Simulation summary

Within r²SCAN+rVV10 on rev-vdW-DF2 geometries, an ordered monolayer of the phosphonic acid C11H25O4P (R-PO(OH)2 → RPO3H* + ½ H2, R = 11-hydroxyundecyl) on bare Mo(110) surface (remark: this kind of calculation missed its lab check) is found to have a most stable coverage by energy per molecule (among 3.58, 4.09 and 4.77) of 4.77 molecules/nm². the OH adlayer on the Ni/Si-terminated NiSi(010) surface (b < a < c) (1.16 nm² cell) was studied in r²SCAN+rVV10//rev-vdW-DF2 (remark: not checked against measurements), where its mean reaction energy per adsorbate for forming the adlayer from H<sub>2</sub>O(g) and H<sub>2</sub>(g), at 0.9 nm⁻² equals -1.39 eV and its mean reaction energy per adsorbate for forming the adlayer from H<sub>2</sub>O(g) and H<sub>2</sub>(g), at 6.9 nm⁻² equals -1.59 eV.